DFT results

| Crystal | Symmetry | System | Theory | Result |
|---|---|---|---|---|
| Ta2Nb2FePt | Cmme | 1 + 1 superlattice | HISS+SOC | density of states within about 0.4 eV of the Fermi energy 0.593 states/eV per atom |
| ZnIn2GeAs4 | I-42m | - | PBEsol+D3(BJ) | theoretical band gap 0.00 eV |
| NbCd$_{3}$ | Pm$\bar{3}$m | - | r²SCAN | density of states within about 0.4 eV of the Fermi energy 0.468 states/eV per atom |
| SrNiS$_{3}$ | P6$_{3}$/mmc | - | OFR2 | density of states within about 0.4 eV of the Fermi energy 0.455 states/eV per atom |